First-principles data

[PET-MAD-S 1.6+D3(BJ) (machine-learned potential)] BiSb₃Se₃Te₃ (Cm, No. 8), neutral Sb vacancy (site 1 of 3), supercell size: 30 atoms, reference: pure elements: defect formation energy = 1.74 eV
[PET-OMat-S (machine-learned potential)] Ge₃C (P3m1, No. 156), neutral H interstitial, 36-atom cell, Ge-rich growth conditions: defect formation energy = 0.01 eV
[PET-OMat-S (machine-learned potential)] Pd₂Si (Pnma, No. 62), neutral Pd antisite on the Si site, 24-atom cell, Pd-rich growth conditions: defect formation energy = 0.14 eV
[PET-OMat-S (machine-learned potential)] LuNi₄Sn (F4̄3m, No. 216), neutral Lu vacancy, supercell size: 24 atoms, reference: pure elements: defect formation energy = 2.49 eV
[DFT-PBE] cubic CeO₂, neutral interstitial O, 24-atom cell, Ce-rich growth conditions: defect formation energy = 7.06 eV
[r2SCAN+rVV10] TaMoSe3Te (P3m1), neutral Se vacancy (site 2 of 3), 24-atom cell, from the pure elements (remark: doubtful: it includes the strain energy of another functional's geometry): defect formation energy = 3.56 eV
[DFT-r2SCAN] LuTe2 (P4/nmm), neutral Lu interstitial, 24-atom cell, Te-rich (remark: doubtful: it includes the strain energy of another functional's geometry): defect formation energy = 6.31 eV
[DFT (LDA)] ordered Ge₀.₅Si₂.₅N₄ (Pm, No. 6), neutral N vacancy (site 4 of 8), supercell size: 28 atoms, reference: pure elements (remark: doubtful: it includes the strain energy of another functional's geometry): defect formation energy = 4.20 eV
[DFT-PBEsol] In₂Ga₄As₅Sb (P3m1, No. 156), neutral In vacancy (next to 4 As), supercell size: 36 atoms, reference: pure elements (remark: doubtful): defect formation energy = 2.23 eV
[DFT-r2SCAN] LaAlO₃ (I4/mcm, No. 140), neutral Al antisite on the La site, supercell size: 40 atoms, reference: pure elements (remark: doubtful: it includes the strain energy of another functional's geometry): defect formation energy = 6.33 eV
[LAK] CaCuP (P63/mmc), neutral P vacancy, 24-atom cell, from the pure elements (remark: doubtful: it includes the strain energy of another functional's geometry): defect formation energy = 4.09 eV
[DFT-PBEsol] NbWS₂Se₂, neutral Se antisite on the S site (next to 1 Nb and 2 W) in a sheet, supercell size: 36 atoms, reference: pure elements: defect formation energy = 0.38 eV